DFT results

Within MACE-MPA-0 (machine-learned potential), Ru<sub>7</sub>Ir (space group Fm-3m) is found to have a v<sub>L</sub> (polycrystal) of 6.978 km/s, a transverse sound velocity v<sub>t</sub> of the polycrystalline aggregate of 4.153 km/s and an elastic-constant Debye temperature T<sub>D</sub> of 566.8 K.
Within r²SCAN, EuC2 (space group C2/c) is found to have a v<sub>L</sub> (polycrystal) of 3.962 km/s, a transverse sound velocity v<sub>t</sub> of the polycrystalline aggregate of 2.221 km/s and an elastic-constant Debye temperature T<sub>D</sub> of 286.5 K.
Within PBEsol, BAl<sub>3</sub>P<sub>2</sub>As<sub>2</sub> (space group Cmm2) is found to have a v<sub>L</sub> (polycrystal) of 7.011 km/s, a transverse sound velocity v<sub>t</sub> of the polycrystalline aggregate of 4.006 km/s and an elastic-constant Debye temperature T<sub>D</sub> of 495.4 K.
A15 AuV<sub>3</sub> was studied in PET-OMat-S (machine-learned potential), where its v<sub>L</sub> (polycrystal) equals 5.023 km/s, its transverse sound velocity v<sub>t</sub> of the polycrystalline aggregate equals 2.393 km/s and its elastic-constant Debye temperature T<sub>D</sub> equals 328.9 K.
Within PBEsol, CdHg<sub>2</sub>La (space group Fm-3m) is found to have a v<sub>L</sub> (polycrystal) of 2.933 km/s, a transverse sound velocity v<sub>t</sub> of the polycrystalline aggregate of 1.353 km/s and an elastic-constant Debye temperature T<sub>D</sub> of 156.8 K.
CoCr<sub>3</sub> (space group Pm-3n) was studied in MEAM (force field), where its v<sub>L</sub> (polycrystal) equals 7.231 km/s, its transverse sound velocity v<sub>t</sub> of the polycrystalline aggregate equals 4.432 km/s and its elastic-constant Debye temperature T<sub>D</sub> equals 632.2 K.
FePt3 (space group R-3m) was studied in r²SCAN, where its v<sub>L</sub> (polycrystal) equals 4.353 km/s, its transverse sound velocity v<sub>t</sub> of the polycrystalline aggregate equals 2.068 km/s and its elastic-constant Debye temperature T<sub>D</sub> equals 282.9 K.
Within PBEsol, Cd<sub>2</sub>CuV (space group P4/mmm) (remark: not the ground state) is found to have a v<sub>L</sub> (polycrystal) of 4.187 km/s, a transverse sound velocity v<sub>t</sub> of the polycrystalline aggregate of 2.176 km/s and an elastic-constant Debye temperature T<sub>D</sub> of 285.2 K.
When Cu (Fm-3m) is measured, the longitudinal speed of sound is 4760 m/s (298 K, annealed), the transverse speed of sound is 2.26 km/s (293 K, isotropic solid) and the Debye temperature is 343 K (calorimetric, low temperature). Within MEAM (force field), fcc Cu is found to have a v<sub>L</sub> (polycrystal) of 4.856 km/s, a transverse sound velocity v<sub>t</sub> of the polycrystalline aggregate of 2.399 km/s and an elastic-constant Debye temperature T<sub>D</sub> of 352.3 K.
Within PET-OMat-S (machine-learned potential), GaCo<sub>6</sub>MgC<sub>2</sub> (space group Fm-3m) is found to have a v<sub>L</sub> (polycrystal) of 6.832 km/s, a transverse sound velocity v<sub>t</sub> of the polycrystalline aggregate of 3.771 km/s and an elastic-constant Debye temperature T<sub>D</sub> of 570.9 K.
MoRuCoAl (space group Pmmm) was studied in HSE06, where its v<sub>L</sub> (polycrystal) equals 6.609 km/s, its transverse sound velocity v<sub>t</sub> of the polycrystalline aggregate equals 3.671 km/s and its elastic-constant Debye temperature T<sub>D</sub> equals 510.6 K.
LiRh<sub>7</sub> (space group Fm-3m) was studied in PET-OMat-S (machine-learned potential), where its v<sub>L</sub> (polycrystal) equals 5.786 km/s, its transverse sound velocity v<sub>t</sub> of the polycrystalline aggregate equals 3.265 km/s and its elastic-constant Debye temperature T<sub>D</sub> equals 451.2 K.
Within PET-OMat-S (machine-learned potential), L21 GaRu<sub>2</sub>Ti is found to have a v<sub>L</sub> (polycrystal) of 5.824 km/s, a transverse sound velocity v<sub>t</sub> of the polycrystalline aggregate of 2.974 km/s and an elastic-constant Debye temperature T<sub>D</sub> of 409.5 K.
CuRuP (space group F-43m) was studied in PET-OMat-S (machine-learned potential), where its v<sub>L</sub> (polycrystal) equals 5.875 km/s, its transverse sound velocity v<sub>t</sub> of the polycrystalline aggregate equals 2.789 km/s and its elastic-constant Debye temperature T<sub>D</sub> equals 390.8 K.
SnOs<sub>2</sub>Zr (space group Fm-3m) was studied in PET-OMat-S (machine-learned potential), where its v<sub>L</sub> (polycrystal) equals 4.914 km/s, its transverse sound velocity v<sub>t</sub> of the polycrystalline aggregate equals 2.663 km/s and its elastic-constant Debye temperature T<sub>D</sub> equals 342.4 K.
MoCo4Pt (space group F-43m) was studied in LDA, where its v<sub>L</sub> (polycrystal) equals 6.191 km/s, its transverse sound velocity v<sub>t</sub> of the polycrystalline aggregate equals 3.327 km/s and its elastic-constant Debye temperature T<sub>D</sub> equals 493.2 K.